First-principles data

ordered Ba<sub>0.5</sub>Sr<sub>0.5</sub>NbO<sub>3</sub> [Fm-3m, #225], at 2.5 GPa / PBEsol+DMFT / largest long-lived d-shell local moment in the paramagnetic state: 0.169 μB / largest instantaneous d-shell moment m<sub>inst</sub>: 1.488 μB / quasiparticle mass renormalisation: 1.221
RbMgAsBr<sub>6</sub> [P312, #149] / DFT-HSE06 / mass density: 3.425 g/cm3 / ⟨d<sub>NN</sub>⟩: 2.750 Å / a-axis lattice constant: 6.906 Å / cell length c: 7.795 Å / mean bond length at the Br site for 2-fold coordination: 2.666 Å